{"compound": "Cu3Au-type Pt3Ti", "system": "Pb_Ti, 1 out of 8", "method": "MACE-MPA-0 (machine-learned potential)", "substitutional energy [eV]": 3.10}